| formula | space group | case | functional | remark | result |
|---|---|---|---|---|---|
| dinickel silicide (Ni<sub>2</sub>Si) | Pnma, no. 62 | off-center B on the Ni site, Wyckoff 4c site of Ni, shortest interatomic distance 2.29 Å (to Si) | DFT (PBEsol) | not checked against measurements; a host atom left its site as it relaxed | formation energy relative to that of B's most stable site (extreme Ni-rich limit, where a native defect costs no energy) 2.96 eV; formation energy relative to that of B's most stable site (extreme Si-rich limit, where a native defect costs no energy) 0.00 eV; formation energy relative to that of B's most stable site (chemical potentials midway between their two extremes) 1.33 eV |
| amorphous Si<sub>3</sub>N<sub>4</sub> with 4.3×10¹⁴ cm⁻² NH<sub>2</sub> and 4.3×10¹⁴ cm⁻² NH | - | reaction Mo(CO)6 → MoC6O6(NH2)* (in which the surface's Si-N bond parts, with what it took from the surface in brackets) at a full inhibitor layer of hexafluoroacetylacetone (enol) (bound by Hhfac + NH2* → C5HO2F6* + NH3; 1.7 per nm²), less one molecule per cell,, in-plane cell area 1.16 nm², pressure of the gas 10 Pa | transition-state theory on optB88-vdW//r2SCAN+rVV10 | not checked against measurements; its edge-sharing tetrahedra may be unusually reactive; one patch of a glass that a learned potential made; the slab has a lower form; with estimated vibrations | log10 of the rate constant of the reaction from the adsorbed state in s⁻¹ (250 °C) -3.3 |
| unsupported 2-cation-layer HfO<sub>2</sub> (110) slab cleaved from the tetragonal P42/nmc phase | - | indices for (a, b, c) = (3.6, 3.6, 5.2) Å, 2 H<sub>2</sub>O(ads) per 26 Å² on each side | r2SCAN+rVV10 | not checked against measurements | mean bond length of O bound to 4 cations (at the surface) 2.22 Å; mean Bader charge of O bound to 4 cations (at the surface) -1.32 e; mean bond length of OH bound to 2 cations (at the surface) 2.20 Å; mean Bader charge of OH bound to 2 cations (at the surface) -0.69 e |
| Si–O bond scission in Si(OH)<sub>3</sub>-OSi(OH)<sub>3</sub>, a molecular model of SiO<sub>2</sub>, via acidic hydrolysis with H<sub>3</sub>O⁺ in water | - | extra explicit waters: 4, etchant: 1 M, mechanism: associative | ωB97M-V/SMD//B3LYP-D4 | this method missed its lab check; probably too high, as the hydronium must stay beside the bond | Gibbs energy of the product complex relative to the separated reactants (25 °C) 35.6 kJ/mol |
| gaseous BH2 | - | name: boron dihydride | binary-encounter-Bethe (BEB) theory on Hartree-Fock orbitals with an ωB97M-V threshold | not checked against measurements | total electron-impact ionization cross section at 70 eV 3.06 Å²; total electron-impact ionization cross section at 100 eV 2.85 Å²; total electron-impact ionization cross section at 200 eV 2.13 Å²; total electron-impact ionization cross section at 500 eV 1.19 Å²; total electron-impact ionization cross section at 1000 eV 0.711 Å² |
| Si(100)-(2×1), with one H on each dimer atom | - | etch step (*Si)2(*SiH)SiF + HF(g) + H2O(g) → (*Si)2SiF2 + *SiH2 + H2O(g) (HF breaking the Si-Si dimer bond, with H2O as the proton's relay; biaxially strained by +2%), 1.23 nm² cell | RPBE//r2SCAN+rVV10 | r2SCAN+rVV10 missed its lab check on barriers; a higher saddle may lie on the way; the saddle covers only part of the step | activation barrier (from the adsorbed state) 1.35 eV; transition-state energy (relative to the separated reactants) 1.05 eV; reverse barrier (from the adsorbed products) 2.05 eV |
| reaction CH3NH* → CH3* + NH* on Si/Ti-terminated C54-TiSi2(131) (axes a < b < c) | - | - | r2SCAN+rVV10//rev-vdW-DF2 | the same calculation in rev-vdW-DF2 missed its lab check | activation barrier from the adsorbed reactant 1.26 eV |
| WF<sub>6</sub> adsorbate on the clean (111) surface of platinum | - | molecularly adsorbed at 0.94 per nm² | r2SCAN+rVV10 | this method missed its lab check; the program warned about an electronic state | adsorption energy (negative if bound) -0.44 eV |
| amorphous TiO<sub>2</sub> film surface with an areal OH density of 4.1/nm² | - | reaction O-H* + MoO2Br2 → O-MoOBr2(OH)*, cell footprint 1.46 nm² | r2SCAN+rVV10 | this method missed its lab check on barriers; a higher saddle may lie on the way; an unconfirmed saddle; one patch of a glass that a learned potential made | activation barrier (from the adsorbed state) 1.00 eV; transition-state energy (relative to the separated reactants) -0.40 eV |
| Rh(111) with 1.0 F per nm² on its terrace | - | etch step *Rh + *F → RhF(g) (the Rh is an adatom, and takes F from the terrace), 0.99 nm² cell | r2SCAN+rVV10 | r2SCAN+rVV10's magnetism here may be an artefact; the saddle may be that of another motion | Bader charge of the reacting F atom at the transition state -0.64 e |
| zinc blende Zn0.67Mg0.33O with Be on 16.7% of the cation sites | - | stress-free, one quasi-random Zn24Mg16Be8O48 cell | DFT (PBEsol) | not checked against measurements | lattice constant a 4.426 Å |
| bare Mo(110) | - | reaction MoO2Cl2 → MoO2Cl* + Cl* at a full inhibitor layer of butyl(dimethylamino)dimethylsilane (bound by SiMe2(nBu)(NMe2) → SiC8H20N* + ½ H2; 2.0 per nm²), less one molecule per cell,, 1.54 nm² cell | r2SCAN+rVV10 | not checked against measurements | reaction energy (from the separated reactants to the adsorbed products) -5.55 eV |
| fluorinated (-111) facet of m-ZrO<sub>2</sub> carrying 18.0 F per square nanometre | - | reaction Zr(acac)4* → Zr vacancy + Zr(acac)4(g) at a top Zr atom (originally bonded to already come out onto the surface, 6.4 Å from its site, and has 6 F), with surface reconstruction, 1.33 nm² surface cell | rev-vdW-DF2//r2SCAN+rVV10 | not checked against measurements; a state may be metastable; crowded by its periodic images; includes a rearrangement of the surface; the surface has many rebuilt forms, and lower ones may exist; the surface is metastable, as it has a lower form | desorption energy of the etch product 2.76 eV |
| I substituting for one Ni atom 2.0 Å beneath the (111) surface of ferromagnetic Ni | - | - | r2SCAN+rVV10 on rescaled rev-vdW-DF2 geometries | the same calculation in rev-vdW-DF2 missed its lab check on pure metals | substitution energy (I taken from gaseous HI minus ½ H2, Ni returned to ferromagnetic solid Ni) 2.84 eV; segregation energy (from the like site 4.0 Å deep, negative if this site is favored) 0.16 eV |
| clean W(110) | - | C atom (in C2H5Al; bonded to 2 H, C and Al) of reacted AlEt3 (split into C2H5Al (on W) and 2 × C2H5 (on W)), adsorbate coverage of 0.88 per nm² | r2SCAN+rVV10 | other products may be lower | bond length C-H 1.10 Å; bond length C-C 1.53 Å; bond length C-Al 1.98 Å; height above the adsorbate-free surface's top heavy atom 4.0 Å |
| amorphous InGaZnO_x (In/Ga/Zn molar ratio 1/1/2) | - | O atom (bonded to 1 In and 2 Zn; 3.35 Å from the defect) at interstitial H (charge -1; as a hydroxyl; nearest metals Zn at 2.5 Å, In at 2.6 Å, Zn at 2.6 Å, Zn at 2.9 Å and Zn at 3.0 Å) | HSE06 on r2SCAN geometries | such values missed their lab check; a learned potential made the glass; it may ionize in a larger cell; metals trap two of the electrons, and in HSE06 such forms are almost never as stable as charge +1; includes a lasting rearrangement of the glass | quadrupole coupling C_Q of ¹⁷O -3.49 MHz |
| amorphous SiO<sub>2</sub> film surface with an areal OH density of 4.1/nm² | - | reaction O-H* + HfCp2Cl2 → O-Hf(C5H5)2Cl* + HCl (HfCp2Cl2 = dichlorobis(cyclopentadienyl)hafnium) at a full inhibitor layer of acetic acid (bound by AcOH + OH* → C2H3O2* + H2O; 3.4 per nm²), cell footprint 1.45 nm² | r2SCAN+rVV10 | a spectator ligand has slipped on or left its metal; an unconfirmed saddle; one patch of a glass that a learned potential made; the slab has a lower form | Bader charge of the reacting O atom at the transition state -1.54 e; Bader charge of the reacting H atom at the transition state 0.34 e; Bader charge of the reacting Hf atom at the transition state 2.40 e; Bader charge of the reacting Cl atom at the transition state -0.34 e |
| 1T-hafnium disulphide | P-3m1, no. 164 | hydrogen substituting for sulfur (H<sub>S</sub>) | DD-RSH-CAM | this charge state isn't settled | distance from the H atom to its nearest neighbour, Hf (charge +1) 2.26 Å; displacement of the H atom from the lattice site (charge +1) 0.81 Å; distance from the H atom to its nearest neighbour, Hf (charge 0) 2.26 Å; displacement of the H atom from the lattice site (charge 0) 0.84 Å |
| bare Ru(0001) | - | MoCl5 adsorbed on a full inhibitor layer of acetic acid (bound by AcOH → C2H3O2* + ½ H2; 7.6 per nm²), 1.57 nm² cell | r2SCAN+rVV10 | not checked against measurements; the adsorbed precursor is ionized, so this holds only at about one per cell | molecular adsorption energy (negative if bound) -1.66 eV |
| amorphous phase of InGaZnO<sub>4</sub> (270 K/ps quench) | - | O atom (bonded to 3 In; to 3 In and 1 Zn without the defect; 3.92 Å from the defect) at an O vacancy holding two H (charge 0; as two H on metals; the missing O was bonded to 1 In, 1 Ga and 2 Zn; nearest metals Ga at 1.9 Å, Zn at 2.1 Å, Zn at 3.1 Å, In at 3.3 Å and In at 3.4 Å) | r2SCAN meta-GGA | not checked against measurements; a learned potential made the glass; includes a lasting rearrangement of the glass; with the core hole its sign may differ | initial-state O 1s binding-energy shift (relative to its element's mean in the defect-free film) -0.12 eV; initial-state O 1s binding-energy shift (relative to the same atom without the defect) 0.07 eV |
| polar o-ZrO<sub>2</sub> with 6.25% of the cations replaced by Ti | - | -3% biaxially strained (111) film, disorder represented by a single Zr<sub>30</sub>Ti<sub>2</sub>O<sub>64</sub> SQS, concerted polarization flip, polar and spacer layers exchanging roles | DFT (PBEsol) | not checked against measurements | switching barrier 21.0 meV per formula unit; energy of the reversed state relative to the start, with the dopants left in place 0.0 meV per formula unit; spontaneous polarization (half the charge switched along c) 62.1 μC/cm² |
| CFClBr⁻ + Cl dissociation channel of electron attachment to an isolated CFCl<sub>2</sub>Br molecule | - | - | B2GP-PLYP-D3(BJ)//ωB97X-D3(BJ) | not checked against measurements | thermochemical threshold energy at 0 K 0.96 eV |
| the aqueous cleavage of the Ge-O bond of Ge(OH)3-OSiH3 (a cluster model of SiGe's oxide) by HF with H3O⁺ | - | 3 further explicit waters, etchant at 1 mol/L, its parts already together, associative path | LC-ωPBE-D3(BJ)/SMD//B3LYP-D4 | this method missed its lab check; the change with temperature is unreliable | log10 of the Eyring rate per bond in s⁻¹ (80 °C, 1 mol/L of preassociated etchant) 4.3 |
| reaction ZrH<sub>2</sub>Cl<sub>2</sub>(g) → ZrH<sub>2</sub>Cl(g) + Cl(g) | - | - | B2GP-PLYP-D3(BJ)//ωB97X-D3(BJ) | not checked against measurements; a structure keeps a stray imaginary mode | bond dissociation energy at 0 K 5.24 eV |